First-principles data

Formula; Symmetry; System; Theory; Remark; Heat of formation [eV/atom]; lab value
SnIn2Pt4Ca; #166; -; BLYP; doubtful: it includes the strain energy of another functional's geometry; -0.43; -
ordered ZnSn0.5Si0.5Bi2; #82; -; WC; -; 0.25; -
ZrNbV2Ge2; P4mm; -; RPA@PBEsol; doubtful: it includes the strain energy of another functional's geometry; -0.65; -
ScAlN2; R-3m; -; LDA; doubtful: it includes the strain energy of another functional's geometry; -1.87; -
Ga3Ni2Ti3; #189; -; r²SCAN; -; -0.52; -
HgAsN; #156; -; HSE; doubtful: it relaxed to a cell whose proportions differ from the given one's by over 8%; 0.49; -
ordered HfFeIrAl0.5Ga0.5; #115; -; PET-OMat-S (machine-learned potential); -; -0.65; -
RuTiBaO6; #162; -; r²SCAN; -; -2.23; -
BiAc2Li4Na2Sb3; #8; -; r²SCAN; -; -0.97; -
NiNa3O2; #136; FM state; GGA-PBEsol; -; -1.06; -
LaAu2AlO4; C2/m; -; GGA-PBEsol; -; -1.93; -
Mn3Zr5; #123; -; PET-OMat-S (machine-learned potential); -; -0.05; -
Nb2CoLaO7Br; #123; -; GGA-PBEsol; -; -2.50; -
diindium sulfide; #12; -; r²SCAN; doubtful: it includes the strain energy of another functional's geometry; -0.38; -
Ga4Pd3Pt; #146; -; GGA-PBEsol; -; -0.70; -
V5RuGe2; P-4m2; -; OFR2; doubtful: it includes the strain energy of another functional's geometry; -0.44; -
zinc telluride; #181; -; r²SCAN; -; -0.41; ZnTe (F-43m): formation enthalpy -0.6182 eV/atom (298 K)
EuCo2Sb2; I4/mmm; -; SevenNet-l3i5 (machine-learned potential); -; -0.43; -
ordered Sb2Se0.25S1.25Te1.5; #6; -; PET-OMat-S+D3(BJ) (machine-learned potential); -; -0.24; -
CrScC2; #129; -; mBEEF; -; -0.20; -
CuPbF6; P3; -; SevenNet-0 (machine-learned potential); doubtful: it relaxed to a cell whose proportions differ from the given one's by over 8%; -1.73; -
In2Cu2NiAuHf2; #115; -; r²SCAN; -; -0.33; -
Cd3SiS2F6; #164; -; MS0; doubtful: it includes the strain energy of another functional's geometry; -1.91; -
Ba2Au2STeF2; P4mm; -; r²SCAN; -; -2.09; -
GaNi5As; #123; -; PET-OMat-S (machine-learned potential); -; -0.27; -
Sc2YAlO6; R-3; -; r²SCAN; -; -3.62; -
RuCrSb2; Pmc21; -; SevenNet-0 (machine-learned potential); -; -0.05; -
post-perovskite zinc metagermanate; -; -; r²SCAN; -; -1.63; -
Al10WTa; #149; -; GGA-PBEsol; -; -0.17; -
MoNi5; Cmmm; -; r²SCAN; doubtful: it includes the strain energy of another functional's geometry; 0.00; -
Pd2Pt5W; #69; -; LDA; doubtful: it includes the strain energy of another functional's geometry; -0.20; -
Zn2BePbSe4; #156; -; r²SCAN; -; -0.68; -